First-principles data

## BeAg2GeTe3Se (P1), +1.5% isotropic strain within the (001) plane
PET-OMAD-S (machine-learned potential) results
strain energy Es: 1.875 meV per atom
average in-plane stress (tensile positive): 0.752 GPa

## TiAg (Pmma), +1.2% biaxial strain in the (010) plane
HSE03 results
remark: doubtful
strain energy Es: 2.751 meV per atom

## Fr6H2BrCl3 (Cm), +1.5% isotropic strain within the (100) plane
GGA-PBEsol results
strain energy Es: 0.799 meV per atom
average in-plane stress (tensile positive): 0.208 GPa

## GaAl3PAs3 (Cm), -1% biaxial strain in the (010) plane
vdW-DF2 results
strain energy Es: 2.095 meV per atom
average in-plane stress (tensile positive): -1.373 GPa

## Cs3K2AgSb2 (R-3m), -3% isotropic strain within the (0001) plane
PET-OMAD-S (machine-learned potential) results
strain energy Es: 9.078 meV per atom
average in-plane stress (tensile positive): -1.304 GPa

## α-BaHfP2O8, -0.75% uniaxial strain parallel to [001]
GGA-PBEsol results
strain energy Es: 0.235 meV per atom
σ_uniaxial (tensile > 0): -0.692 GPa

## rhombohedral indium monoselenide, +1.5% uniaxial strain parallel to [1-100]
r2SCAN+D3(BJ) results
strain energy Es: 1.201 meV per atom
σ_uniaxial (tensile > 0): 0.892 GPa

## AlInSbBi (Pmm2), -0.8% isotropic strain within the (010) plane
vdW-DF2 results
strain energy Es: 1.018 meV per atom
average in-plane stress (tensile positive): -0.531 GPa

## BeMg3SeTeS2 (Cm), +1.6% [010] uniaxial strain, lateral dimensions fixed
GGA-PBEsol results
strain energy Es: 1.507 meV per atom
σ_uniaxial (tensile > 0): 1.276 GPa

## FeSi-type RuSi (P213), +1% uniaxial strain along [110], other dimensions held
r2SCAN meta-GGA results
strain energy Es: 1.566 meV per atom
σ_uniaxial (tensile > 0): 3.812 GPa

## InSnF5 (Immm), +1.5% biaxial strain in the (001) plane, other dimensions held
BEEF-vdW results
strain energy Es: 1.572 meV per atom
average in-plane stress (tensile positive): 1.078 GPa

## Zn4SSe3 (P3m1), -1% isotropic strain within the (0001) plane
PET-OMAD-S (machine-learned potential) results
strain energy Es: 1.785 meV per atom
average in-plane stress (tensile positive): -1.348 GPa

## lonsdaleite germanium, -2% uniaxial strain parallel to [1-100]
GGA-PBEsol results
strain energy Es: 3.749 meV per atom
σ_uniaxial (tensile > 0): -2.583 GPa

## MgBeZn2Te4 (R3m), -0.8% isotropic strain within the (10-10) plane
GGA-PBEsol results
strain energy Es: 0.993 meV per atom
average in-plane stress (tensile positive): -0.723 GPa

## open-framework silicon (Si24) (Cmcm), shear strain of +1.12% between the [010] and [001] directions
GGA-PBEsol results
strain energy Es: 0.283 meV per atom
shear stress: 0.376 GPa

## Mg2ZnO3 (Cc), +1.2% biaxial strain in the (001) plane
rigid-ion Morse (force field) results
strain energy Es: 2.376 meV per atom
average in-plane stress (tensile positive): 2.631 GPa

## L21 TiCo2Al, +2% uniaxial strain parallel to [110]
SevenNet-l3i5 (machine-learned potential) results
strain energy Es: 2.033 meV per atom
σ_uniaxial (tensile > 0): 2.691 GPa

## Hf2Ge (I4/mcm), -1% biaxial strain in the (001) plane
PET-OMat-S (machine-learned potential) results
strain energy Es: 3.487 meV per atom
average in-plane stress (tensile positive): -2.835 GPa

## KNa2P (Pmmn), -0.75% isotropic strain within the (001) plane
r2SCAN meta-GGA results
strain energy Es: 0.332 meV per atom
average in-plane stress (tensile positive): -0.255 GPa

## calcium peroxide (CaO2) (Immm), biaxially strained by -2.25% in the (100) plane, cell otherwise fixed
r2SCAN meta-GGA results
strain energy Es: 10.80 meV per atom
average in-plane stress (tensile positive): -5.884 GPa

## NaYIn2Br6 (R3), shear strain of +1.8% between the [0001] and [11-20] directions
r2SCAN meta-GGA results
strain energy Es: 0.247 meV per atom
shear stress: 0.129 GPa

## post-perovskite calcium stannate, +2% uniaxial strain parallel to [100]
GGA-PBEsol results
strain energy Es: 4.725 meV per atom
σ_uniaxial (tensile > 0): 6.162 GPa

## MnCo2Ga3 (P4/mmm), biaxially strained by -3.6% in the (110) plane, cell otherwise fixed
PET-OMat-S (machine-learned potential) results
strain energy Es: 36.33 meV per atom
average in-plane stress (tensile positive): -14.22 GPa

## TaRhNi4 (F-43m), biaxially strained by +1.5% in the (001) plane, cell otherwise fixed
SevenNet-0 (machine-learned potential) results
strain energy Es: 8.015 meV per atom
average in-plane stress (tensile positive): 6.786 GPa